monoclinic Ti3Bi4O12 (C2/m); DFT-r2SCAN; electron density of states mass: 1.1 m_e; effective density of conduction states at 300 K: 2.9e+19 per cm³; distance to the next conduction band: 0.08 eV; hole mass: 1.6 m_e; hole density of states mass: 2.0 m_e; effective density of valence states at 300 K: 6.9e+19 per cm³
tetragonal Cs2TeBr2F4 (I4/mmm); r2SCAN+rVV10; electron density of states mass: 6.4 m_e; effective density of conduction states at 300 K: 4e+20 per cm³; distance to the next conduction band: 1.79 eV; hole mass: 1.2 m_e; hole density of states mass: 4.4 m_e; effective density of valence states at 300 K: 2.3e+20 per cm³
monoclinic C2H8N4O3 (P2_1/c); r2SCAN+rVV10; electron density of states mass: 4.7 m_e; effective density of conduction states at 300 K: 2.6e+20 per cm³; distance to the next conduction band: 0.00 eV; hole mass: 7.1 m_e; hole density of states mass: 9.3 m_e; effective density of valence states at 300 K: 7.1e+20 per cm³
rhombohedral SmHCl2 (R3m); r2SCAN+rVV10; electron density of states mass: 1.6 m_e; effective density of conduction states at 300 K: 5.3e+19 per cm³; distance to the next conduction band: 0.00 eV; hole mass: 1.7 m_e; hole density of states mass: 1.8 m_e; effective density of valence states at 300 K: 5.8e+19 per cm³
triclinic C18H20O (P-1); r2SCAN+rVV10; electron density of states mass: 9.4 m_e; effective density of conduction states at 300 K: 7.3e+20 per cm³; distance to the next conduction band: 0.24 eV; hole mass: 18 m_e; hole density of states mass: 7.6 m_e; effective density of valence states at 300 K: 5.2e+20 per cm³
monoclinic Sn3Cs2Sb2S10 (P2_1/c); r2SCAN+rVV10; electron density of states mass: 3.4 m_e; effective density of conduction states at 300 K: 1.6e+20 per cm³; distance to the next conduction band: 0.00 eV; hole mass: 7.5 m_e; hole density of states mass: 8.6 m_e; effective density of valence states at 300 K: 6.3e+20 per cm³
tetragonal MnKCs2Cl6 (I4/mmm); r2SCAN+U+rVV10; electron density of states mass: 1.9 m_e; effective density of conduction states at 300 K: 6.6e+19 per cm³; distance to the conduction bottom of the other spin: 2.61 eV; hole mass: 2.3 m_e; hole density of states mass: 5.8 m_e; effective density of valence states at 300 K: 3.5e+20 per cm³
trigonal LaRb3As2O6 (P-3m1); DFT-r2SCAN; electron density of states mass: 4.8 m_e; effective density of conduction states at 300 K: 2.7e+20 per cm³; distance to the next conduction band: 0.31 eV; hole mass: 1.9 m_e; hole density of states mass: 3.8 m_e; effective density of valence states at 300 K: 1.9e+20 per cm³
monoclinic Np2UNa3S6 (C2/m); DFT-r2SCAN; electron density of states mass: 1.3 m_e; effective density of conduction states at 300 K: 3.8e+19 per cm³; distance to the next conduction band of its spin: 0.13 eV; hole mass: 4.1 m_e; hole density of states mass: 8.0 m_e; effective density of valence states at 300 K: 5.6e+20 per cm³
zircon VGdO4; DFT-r2SCAN; electron density of states mass: 1.2 m_e; effective density of conduction states at 300 K: 3.4e+19 per cm³; distance to the next conduction band of its spin: 0.63 eV; hole mass: 4.7 m_e; hole density of states mass: 7.5 m_e; effective density of valence states at 300 K: 5.1e+20 per cm³
tetragonal NpInFeO6 (P4_2nm); r2SCAN+U; electron density of states mass: 1.6 m_e; effective density of conduction states at 300 K: 5e+19 per cm³; distance to the next conduction band of its spin: 0.07 eV; distance to the conduction bottom of the other spin: 0.24 eV; hole mass: 30 m_e; hole density of states mass: 21 m_e
Ce3BiO4Cl4 (Pmm2); r2SCAN+U; electron density of states mass: 2.0 m_e; effective density of conduction states at 300 K: 7.1e+19 per cm³; distance to the next conduction band of its spin: 0.18 eV; distance to the conduction bottom of the other spin: 0.41 eV; hole density of states mass: 15 m_e; effective density of valence states at 300 K: 1.4e+21 per cm³
rhombohedral Pu2NaF7 (R-3m); DFT-r2SCAN; electron density of states mass: 48 m_e; effective density of conduction states at 300 K: 8.3e+21 per cm³; distance to the next conduction band of its spin: 0.00 eV; hole mass: 38 m_e; hole density of states mass: 30 m_e; effective density of valence states at 300 K: 4.1e+21 per cm³
monoclinic Pd2CdNa2O6 (C2/m); DFT-r2SCAN; electron density of states mass: 3.4 m_e; effective density of conduction states at 300 K: 1.5e+20 per cm³; distance to the next conduction band: 0.26 eV; hole mass: 3.1 m_e; hole density of states mass: 5.2 m_e; effective density of valence states at 300 K: 3e+20 per cm³
monoclinic FeCeCaN3 (P2_1/m); DFT-r2SCAN; electron density of states mass: 5.7 m_e; effective density of conduction states at 300 K: 3.4e+20 per cm³; distance to the next conduction band of its spin: 0.14 eV; hole mass: 6.5 m_e; hole density of states mass: 5.8 m_e; effective density of valence states at 300 K: 3.5e+20 per cm³
orthorhombic MnAcCsSe3 (Cmcm); r2SCAN+rVV10; electron density of states mass: 3.7 m_e; effective density of conduction states at 300 K: 1.8e+20 per cm³; distance to the next conduction band of its spin: 0.09 eV; hole mass: 2.8 m_e; hole density of states mass: 4.0 m_e; effective density of valence states at 300 K: 2e+20 per cm³